Crystal, Space group, System, Theory, Result
Co7Ti4Ge6, Im-3m, "Al on the Ge site, 1-in-12 replacement", PET-OMAD-S (machine-learned potential), substitution energy 0.3 eV
Pd3CoSi4, Pm, "Ga on the Si site (site 4 of 4), 1-in-16 replacement", HSE06 hybrid DFT, electronic DOS in a window of about ±0.4 eV centered on the Fermi energy 0.171 states/eV per atom
AgPd2Y4, R-3m, -, r2SCAN meta-GGA, electronic DOS in a window of about ±0.2 eV centered on the Fermi energy 0.676 states/eV per atom
ThNAt, P4/nmm, "2D form, N = 3 layers", DFT-LDA, calculated electronic band gap 2.4 eV